Crystal, Symmetry, Case, Theory, Remark, Result
TiTaPt2Al4, #25, -, GAM, -, electronic DOS in a window of about ±0.4 eV centered on the Fermi energy 0.675 states/eV per atom
Sn2PN3, #4, -, GGA-PBEsol, -, electronic DOS in a window of about ±0.4 eV centered on the Fermi energy 0.196 states/eV per atom
MgSc2InN, #123, "V_Sc^0, 30-atom cell", HSE, -, electronic DOS in a window of about ±0.4 eV centered on the Fermi energy 0.246 states/eV per atom
BaPtBiO6, P312, -, HSE12s, "doubtful: the cells may differ in a second way, such as a distortion that only some of them made, so their differences needn't come from the stated change", electronic DOS in a window of about ±0.4 eV centered on the Fermi energy 0.583 states/eV per atom
TiCuAl, #107, "Zn_Cu, 1 in 9", optB88-vdW, -, electronic DOS in a window of about ±0.4 eV centered on the Fermi energy 0.671 states/eV per atom
Cu3AsS4, #121, "In_Cu (site 1 of 2), 1 in 12", HSE, "doubtful: the run may have ended in a false, metastable or unconverged electronic or spin state", electronic DOS in a window of about ±0.4 eV centered on the Fermi energy 0.151 states/eV per atom
TaMo3CN3, P3m1, "Cl substituting for C, 1 in 4", vdW-DF-cx, "doubtful: the average over energy may be far from the value at the Fermi level itself, and can even change the other way", electronic DOS in a window of about ±0.4 eV centered on the Fermi energy 0.375 states/eV per atom
PdPtSn, #189, -, DFT-LDA, doubtful, electronic DOS in a window of about ±0.4 eV centered on the Fermi energy 0.286 states/eV per atom
Sc3Cu2Ga9, #71, -, HISS, -, electronic DOS in a window of about ±0.4 eV centered on the Fermi energy 0.269 states/eV per atom
HfTa2AlC2, #194, "N_C, 1 in 16", r2SCAN+SOC, -, electronic DOS in a window of about ±0.4 eV centered on the Fermi energy 0.262 states/eV per atom
Cu2HgSnSTe3, #8, -, SG4, -, electronic DOS in a window of about ±0.4 eV centered on the Fermi energy 0.163 states/eV per atom
hexagonal HfB2, -, "Rh_Hf, 1 in 8", GGA-PBEsol, -, electronic DOS in a window of about ±0.4 eV centered on the Fermi energy 0.206 states/eV per atom
Y2PtZn3, #25, -, r2SCAN+rVV10+SOC, -, electronic DOS in a window of about ±0.4 eV centered on the Fermi energy 0.588 states/eV per atom
ordered CoGa0.25Al0.75, #47, "V_Co^0 (next to 4 Al and 4 Ga), 32-atom cell", DFT-LDA, -, electronic DOS in a window of about ±0.4 eV centered on the Fermi energy 0.473 states/eV per atom
Pd2Si, #225, "Bi_Si, 1 in 8", revTPSS, -, electronic DOS in a window of about ±0.4 eV centered on the Fermi energy 0.518 states/eV per atom
SrPd4In6, #121, "Zn_Pd, 1 in 12", r²SCAN, -, electronic DOS in a window of about ±0.4 eV centered on the Fermi energy 0.382 states/eV per atom
Sr2Ag4BiSb3, #21, "Si_Sb (4-fold site), 1 in 9", GGA-PBEsol, -, electronic DOS in a window of about ±0.4 eV centered on the Fermi energy 0.261 states/eV per atom
NiIn5, #140, -, DFT-LDA, -, electronic DOS in a window of about ±0.4 eV centered on the Fermi energy 0.359 states/eV per atom
ZrPd14Au, P4/mmm, "neutral Pd vacancy (site 2 of 5), 32-atom cell", mTASK, -, electronic DOS in a window of about ±0.4 eV centered on the Fermi energy 1.043 states/eV per atom
Lu3ScHfN4, Cm, -, r²SCAN, -, electronic DOS in a window of about ±0.4 eV centered on the Fermi energy 0.333 states/eV per atom; excess enthalpy over a mechanical mixture of I4/m Sc4HfN4 and I4/m Lu4HfN4 10.46 meV/atom
Zr2InN, P63/mmc, "Bi substituting for In, 1 in 8", HSE, -, electronic DOS in a window of about ±0.4 eV centered on the Fermi energy 0.337 states/eV per atom
HfTaB4, #191, "vanadium atom occupying a Hf lattice site, 1 in 4", AM05, -, electronic DOS in a window of about ±0.4 eV centered on the Fermi energy 0.303 states/eV per atom; M_tot per cell 0.008 μB; largest atomic spin magnetic moment 0.005 μB
NbRuCu4, F-43m, -, r2SCAN+rVV10, -, electronic DOS in a window of about ±0.4 eV centered on the Fermi energy 0.566 states/eV per atom
Co3PdN, #221, "Co_Pd^0, 35-atom cell", GGA-PBEsol, -, electronic DOS in a window of about ±0.4 eV centered on the Fermi energy 1.086 states/eV per atom; spin polarisation in the vicinity of the Fermi level -59.70 %; M_tot per cell 35.88 μB; largest atomic spin magnetic moment 1.999 μB